Calculated properties

[RPBE ΔSCF on r2SCAN+rVV10 geometries] Ru(0001) (clean surface), surface Ru atom (bonded to H and 9 Ru, and to Si of the adsorbate; 0.1 Å above the adsorbate-free surface's top heavy atom) beside reacted SiH(NMe2)3 (split into C6H18N3Si (on Ru) and H (on Ru)), areal coverage of 0.99 per square nanometer (remark: its lab check passed, but had no case like this; other products may be lower): Ru 3d5/2 binding energy (referenced to the Fermi level, calibrated to one measured line) = 279.68 eV, XPS chemical shift of Ru 3d5/2 from the substrate component = -0.32 eV